Calculated properties

crystal	space group	case	theory	remark	result
amorphous In-Ga-Zn oxide (In:Ga:Zn = 1:2:1)	-	Ga atom (with a share of the trapped electrons; neighbours O at 1.82, 1.88 and 1.97 Å; nearest metal Ga at 2.44 Å; 1.87 Å from the defect) at an O vacancy (charge 0; the missing O was bonded to 2 Ga and 1 Zn; nearest metals Ga at 1.6 Å, Ga at 1.9 Å, Zn at 2.6 Å, Ga at 3.0 Å and Ga at 3.1 Å)	HSE06 on r2SCAN geometries	such values missed their lab check; a learned potential made the glass; the sign means little, as η is near 1	gallium-71 quadrupolar coupling C_Q -22.6 MHz; quadrupolar asymmetry parameter ηQ 0.90
acid hydrolysis of the Ge–O bond in the GeO cluster model Ge(OH)-OGeOH by aqueous H3O⁺	-	3 further explicit waters, etchant at 1 mol/L, associative path	PBE0-D3(BJ)/SMD//B3LYP-D4	this method missed its lab check	relative Gibbs energy of the pre-reactive complex (25 °C, separated reactants as zero) 16.2 kJ/mol; relative Gibbs energy of TS1 (Ge-O formation, 25 °C, separated reactants taken as zero) 22.7 kJ/mol; Gibbs free energy of the first intermediate (adduct) relative to the separated reactants at 25 °C -7.3 kJ/mol; ΔG(separated reactants → TS2) at 25 °C (H transfer) 0.8 kJ/mol; ΔG(separated reactants → adduct Int2) at 25 °C -10.7 kJ/mol; Gibbs energy ΔG at 25 °C of the third intermediate (an adduct) referenced to infinitely separated reactants 16.3 kJ/mol
a 6-atom Ta cluster on bare RuAl(110)	-	lowest form found, unreacted with the surface	r2SCAN+rVV10	this method missed its lab check; the program warned about an electronic state; the slab's magnetism may be an artefact	Eb/n relative to isolated adatoms (positive = attractive) 0.05 eV; energy to remove one atom from the cluster as an isolated adatom 0.12 eV; excess energy per atom relative to the bulk metal 0.72 eV; per-atom atomization energy of the supported cluster, to free atoms and the bare surface 7.59 eV; fragmentation energy, N → 4 + 2 atoms, both fragments adsorbed 0.98 eV; fragmentation energy, N → 3 + 3 atoms, both fragments adsorbed 0.76 eV
migration of F atoms through the bulk rhodium lattice	-	-	rev-vdW-DF2	the same calculation in r2SCAN missed its lab check	diffusion barrier of the F_RhV_Rh pair 1.84 eV; hopping barrier of interstitial F 0.83 eV
ferroelectric Pca2_1 Hf0.5Zr0.5O2(001) film sandwiched between Ti-terminated TiN(111) electrodes under short-circuit conditions	-	8 cation planes thick, ordered alloy, rock-salt TiN strained to fit the film, abrupt single-domain model, polarization counted from cubic fluorite, with 1/2 O removed and 1/2 N added for each outermost cation at its top interface, polarized toward the top interface	r2SCAN+rVV10	not checked against measurements; the film became distorted at an interface; the reference film became distorted at an interface	n-type Schottky barrier shift at the top interface with respect to the stoichiometric case 0.15 eV
an extra Sn atom in amorphous Ru46W28N26	-	relaxed from the largest voids, mean over sites	DFT-r2SCAN	not checked against measurements; a learned potential made the glass	solution energy with bulk tin as the reference state 0.49 eV
beta-Si3N4	P63/m	C on Si's site next to Ge on Si's site, charge +1, spin 1/2, about C1 symmetry, nucleus: Si with 4 N at 1.72 to 1.74 Å, 3.34 Å from the atom with the most spin	PBEsol on HSE06 geometries	the isotropic part lacks core polarization	isotropic HFCC of ²⁹Si 4.04 MHz; A_dip(²⁹Si) (A∥ = A_iso + 2A_dip) -0.56 MHz
monoclinic hafnium oxide	P21/c	indium–nitrogen defect pair (In_Hf–N_O), charge +1, spin 1/2, on the O site with 3 Hf at a mean 2.08 Å, about C1 symmetry, nucleus: Hf with 7 O at 2.03 to 2.24 Å, 3.08 Å from the atom with the most spin	DD-PBE0 on HSE06 geometries	-	spin-up minus spin-down electron count in the atom's Voronoi cell 0.010 electrons
cubic ordered In0.25Al0.75As	P-43m	rhenium substituting for indium (Re_In), an ordered alloy	DD-RSH-CAM	-	d_min(Re–As), q = -1 2.55 Å; Re off-site displacement, q = -1 0.01 Å
amorphous Ta45Ti30N25	-	melt-quenched, atoms at rest	LDA + Kubo-Greenwood on PBEsol geometries	the same calculation in r2SCAN missed its lab check on glasses; a learned potential made the glass	residual resistivity ρ0 176 uOhm cm
bond scission of adsorbed CCHCH2CHC that gives CCHCHCHC* and H* on platinum (111)	-	-	rev-vdW-DF2	-	breaking C-H bond distance at the TS 1.51 Å; magnitude of the TS imaginary frequency with the slab atoms held fixed 1305 1/cm; net adsorbate charge at the transition state from Bader analysis -0.26 e; ZPVE correction to the forward barrier height -0.19 eV
extra Ag atom in organosilicate glass (SiCOH) with one methyl group to three Si	-	charge 0, mean over cells' lowest sites	HSE06 on r2SCAN geometries	not checked against measurements; the glass is a bond-switching model	E_sol (ref. free Ag atom) 0.09 eV
single titanium adatom on gold (111) subjected to 1.5% in-plane biaxial compression	-	-	transition-state theory on PBEsol with r2SCAN+rVV10's prefactor	not checked against measurements; the adatom is metastable, as it's lower once it enters or rearranges the surface; only a scale, as the barrier is under 3 kT	hopping rate per path in the easiest direction at 25 °C 2.3e+12 s⁻¹; hopping rate per path in the easiest direction at 100 °C 2.4e+12 s⁻¹; hopping rate per path in the easiest direction at 250 °C 2.5e+12 s⁻¹; hopping rate per path in the easiest direction at 400 °C 2.5e+12 s⁻¹
4H-silicon carbide	P63mc	magnesium–titanium defect pair (Mg_Si–Ti_Si), 4H polytype, charge 0, spin 1, on the quasi-cubic site of Si and the quasi-cubic site of Si, about C1 symmetry, nucleus: C with 3 Si at 1.83 to 1.85 Å and 1 Mg at 2.12 Å, 3.43 Å from the atom with the most spin	DFT-HSE06	the ground state is unsure	isotropic HFCC for ¹³C 15.6 MHz; dipolar ¹³C hyperfine coupling constant T (A∥ = a_iso + 2T) 12.4 MHz; spin-up minus spin-down electron count in the atom's Voronoi cell 0.258 electrons; local s-channel spin population (PAW-sphere projection) 0.009 electrons; p-orbital spin population in the atom's PAW sphere 0.143 electrons
gaseous SbF5	-	name: antimony pentafluoride	binary-encounter-Bethe (BEB) theory on G0W0 levels//ωB97X-D3(BJ)	not checked against measurements	total electron impact ionisation cross-section at 20 eV 0.896 Å²; total electron impact ionisation cross-section at 30 eV 3.60 Å²; total electron impact ionisation cross-section at 50 eV 6.64 Å²; total electron impact ionisation cross-section at 70 eV 7.99 Å²; total electron impact ionisation cross-section at 100 eV 8.65 Å²; total electron impact ionisation cross-section at 200 eV 8.02 Å²
clean Mo(110)	-	band of the bend of CH bonded to two C and Ru (the 2nd highest in wavenumber of 6 such; one mode per cell) at the reacting site after the step RuCp2 → Ru(C5H5)* + C5H5*, 1.1 nm² cell	r2SCAN+rVV10	not checked against measurements; the product may have lower forms	infrared intensity I⊥ (per cell, field perpendicular to the surface plane) 0.0 km/mol
otherwise H-terminated Si(001)-2×1	-	band of the wag of BH2 bonded to Ge and Si (mixed with the bend of SiH bonded to B and two Si; one mode per cell) at the reacting site after the step BH3(g) → BH2* + H* (at the two atoms of one dimer (bare Si and bare Ge)), 2.4 nm² cell	DFT-PBEsol	not checked against measurements; other bonds also changed, which the equation doesn't show; the product may have lower forms; rough, from few k-points	integrated IR absorption intensity per cell, summed over both in-plane polarisations 40 km/mol
saddle point for the gas-phase WH(O)2Cl + AlH3 → WH2(O)2 + AlH2Cl ligand-exchange reaction	-	singlet path, step 2 of 2	ωB97X-D3(BJ)	-	W–Cl distance (bond broken in the reaction) 2.37 Å; W-Cl Mayer bond order (bond broken by the reaction) 1.00; Al–H distance (bond broken in the reaction) 4.37 Å; Al-H Mayer bond order (bond broken by the reaction) 0.00; W–H distance (bond formed in the reaction) 1.69 Å; Mayer bond order of the W–H bond formed in the reaction 0.96
hexagonal gallium nitride	-	magnesium–zinc defect pair (Mg_Ga–Zn_Ga), charge -1, spin 1/2, about C1 symmetry, nucleus: Zn with 4 N at 1.99 to 2.06 Å, part of the defect, 2.06 Å from the atom with the most spin	DD-PBE0 on HSE06 geometries	-	⁶⁷Zn quadrupolar coupling constant CQ 27.4 MHz; spin-up minus spin-down electron count in the atom's Voronoi cell 0.044 electrons
amorphous indium-zinc oxide (1:1 In:Zn)	-	In atom (neighbours O at 2.06, 2.11, 2.14, 2.26 and 2.38 Å; nearest metal In at 3.37 Å; 3.55 Å from the defect) at an O vacancy (charge +2; the missing O was bonded to 4 In; nearest metals In at 2.3 Å, In at 2.5 Å, In at 2.7 Å, In at 2.8 Å and Zn at 3.1 Å)	HSE06 ΔSCF on r2SCAN geometries	not checked against measurements; a learned potential made the glass; includes a lasting rearrangement of the glass; without the cell's charged background, about 0.2 eV higher per unit of positive charge	In 3d core-level shift (CLS) from the mean In binding energy in the pristine film 0.55 eV
water-solvated [Mo(C6H5O7)(H2O)3] complex	-	octahedral, quartet, ligand bound by 1 alcohol O and 2 carboxyl O, protonated at carboxyl O; ligand, in any protonation state: citrate	ωB97M-V/SMD//B3LYP-D4 with no outer waters	-	WBI(Mo–O_alcohol) 0.57; Mo–O(carboxyl) Wiberg bond index 0.47; WBI_min(Mo–OH2) 0.28; largest Mo–water Wiberg bond order 0.30
Si on Ga's site with added H near the interface of pseudomorphic Al0.25Ga0.75N on GaN(0001)	-	4.2 Å into the Al0.25Ga0.75N from interface 1, the Ga face, (0001), of GaN against Al0.25Ga0.75N	DFT-HSE06	one site in one model; the passivant doesn't stay bonded at the defect; this method missed its lab check	isotropic Ga-69 hyperfine coupling constant of the atom with the largest spin density, charge state +1 1855.3 MHz
ordered Hf0.5Zr0.5O2	Pc	nitrogen–tungsten defect pair (N_O–W_Hf), polar orthorhombic phase, Hf and Zr in alternate (001) planes, charge -1, spin 1, on the O site with 2 Hf and 2 Zr at a mean 2.19 Å, about C1 symmetry, nucleus: Hf with 6 O at 2.06 to 2.24 Å and 1 N at 2.19 Å, 3.42 Å from the atom with the most spin	PBEsol on HSE06 geometries	-	spin-up minus spin-down electron count in the atom's Voronoi cell 0.014 electrons
clean m-ZrO2(-111)	-	Si atom (bonded to 3 H and N; one of 2 alike) of intact adsorbed trisilylamine, coverage 0.75 per nm²	HSE06 ΔSCF on r2SCAN+rVV10 geometries	not checked against measurements; at best metastable, as a reacted form is lower	Si 2p3/2 CLS (reference: Si bonded to 3 H and N in SiH3(NSi2H6) gas) -1.20 eV
bilayer of H-MoSTe (S-Mo-Te from the bottom) on H-MoSTe (Te-Mo-S from the bottom) in AbA CbC stacking	-	sites lettered from the bottom, anions in capitals	HSE06-D3(BJ) on r2SCAN+rVV10 geometries	not checked against measurements; sensitive to the layer spacing, which this method didn't relax	relative stacking energy (AbA BaB set to zero) -19.46 meV per unit cell
amorphous 10:1:1 indium-gallium-zinc oxide	-	Zn atom (bonded to 4 O; 3.60 Å from the defect) at an O vacancy holding one H (charge -1; as H on metal; the missing O was bonded to 4 In; nearest metals In at 2.0 Å, In at 2.5 Å, In at 2.5 Å, Ga at 2.7 Å and In at 3.2 Å)	HSE06 on r2SCAN geometries	such values missed their lab check; a learned potential made the glass; it may ionize in a larger cell; metals trap two of the electrons, and in HSE06 such forms are almost never as stable as charge +1; includes a lasting rearrangement of the glass	C_Q(⁶⁷Zn) -16.6 MHz
reaction IrCp(CO)2* → IrCp(CO)* + CO* on Ir(211) precovered with 7.7 CO per nm²	-	1.82 nm² cell	harmonic transition-state theory on r2SCAN+rVV10//rev-vdW-DF2	the same calculation in rev-vdW-DF2 missed its lab check on clean surfaces' barriers; may be too fast, as any rise to the separated fragments isn't counted	log10 of the probability of reaction per impinging gas molecule at 300 °C, provided the layer does not block it 0.0
bare MgO(100) surface	-	ordered monolayer of the alcohol C10H5F17O (R-OH → RO* + H*, R = 1H,1H,2H,2H-perfluorodecyl, H* on a surface anion)	optB88-vdW on rev-vdW-DF2 geometries	this kind of calculation missed its lab check; at one density or more, protons moved, so the layer isn't quite the equation's product	SAM packing density with the lowest energy per adsorbate (2.84 vs 3.25 vs 3.79) 3.25 molecules/nm²
shorted parallel-plate capacitor made of (0001)-oriented WZ Al0.67Sc0.33N and (111)-oriented, titanium-terminated TiN electrodes	-	8 cation planes thick, ordered alloy with zigzag chains of the rarer cation, rock-salt TiN strained to fit the film, single domain, with Ga in place of all the outermost cations at its top interface, polarized toward the top interface	PBEsol on r2SCAN+rVV10 geometries	the same calculation in HSE06 missed its lab check; the electrode is strained by up to 5.6%; an interface reacted	n-type SBH (polarization away from the interface) 0.35 eV; EC − EF at the interface that the polarisation points towards 0.42 eV; hole Schottky barrier height with polarization pointing away from the interface 2.38 eV; hole barrier height for polarization directed toward the interface 2.32 eV
LaAlO3 in non-crystalline form	-	reaction Al-O + H2 → Al-H + H-O of one molecule with one Al-O bond, at one 1.81 Å bond picked as typical, with the attacked Al bonded to 5 O, and the leaving O to 2 Al and 1 La at angles of 114° and 125° to the bond, in the product	r2SCAN+rVV10	a learned potential made the glass; other bonds change too; the attacked bond doesn't fully break	Al(attacked)–O(leaving) distance 1.91 Å; distance between the attacked Al and the attacking H of the molecule 1.80 Å; distance of the transferred hydrogen from the incoming molecule's attacking hydrogen 2.50 Å; internuclear distance r from the migrating H to the leaving-group O 1.06 Å
cubic ordered ZnSe0.25S0.75	P-43m	tantalum substituting for zinc (Ta_Zn), an ordered alloy, with the pure elements as reservoirs	DFT-HSE06	a hybrid suits this metal reservoir poorly; not checked against measurements	charge-state -1 formation energy (EF at the VB maximum) 6.28 eV
hydroxylated (0001) surface of wurtzite ZnO with 5.6 bridging OH groups per nm²	-	surface Zn atom (bonded to 4 O; 1.3 Å below the adsorbate-free surface's top heavy atom; Zn-O 1.95 to 2.11 Å; one of 2 alike) beside the adsorbed product of the step O-H* + O-GaMe2* → (O)2GaMe* + CH4 (earlier: GaMe3 binds at O-H and loses Me as CH4), coverage 0.92 per nm²	r2SCAN on r2SCAN+rVV10 geometries	the slab has an unscreened polarization field; the product may have lower forms	ground-state QTAIM charge of Zn 1.28 e; QTAIM charge of Zn in the presence of the core hole, including the hole's charge 1.84 e